Computed values

* monoclinic hafnium titanate in C2/m, (1 0 0)-oriented surface, 5.0 Å film: PBE E_vac − E_VBM 5.89 eV
* orthorhombic GeSc₂SeTe₂S in Imm2: PBEsol (remark: doubtful: the cell and its end members may not have kept one structure) mixing enthalpy with respect to Imm2 GeSc₂SeTe₃ and Imm2 GeSc₂SeS₃ 39.20 meV per atom
* rhombohedral PbSnSTe in R3m: HSE06 theoretical lowest direct band-gap energy E_dir 0.348 eV
* cubic metallic silver in Fm3̄m, (1 1 1)-oriented surface, 14.0 Å film: PBE+D3 (remark: doubtful: it includes the strain energy of another functional's geometry) γ_surf 1.36 J/m^2 [lab value: Ag (Fm-3m): mean surface energy 1.14 J/m² (crystal-vapour)]